DFT results

## MnNb2O9Sr3 (P-3m1, no. 164)
r2SCAN+U results
principal EFG component V_zz at the Mn site: -1.02 ×10²¹ V/m²
EFG asymmetry (Mn): 0.03
size of the Mn NMR quadrupolar coupling C_Q: 8.16 MHz
highest Mn NQR frequency: 2.45 MHz
principal EFG component V_zz at the Nb site: 1.33 ×10²¹ V/m²
EFG asymmetry (Nb): 0.01

## CoIr2Sc3 (Cmmm, no. 65)
r2SCAN results
principal EFG component V_zz at the Co site: 0.26 ×10²¹ V/m²
EFG asymmetry (Co): 0.07
size of the Co NMR quadrupolar coupling C_Q: 2.59 MHz
highest Co NQR frequency: 0.555 MHz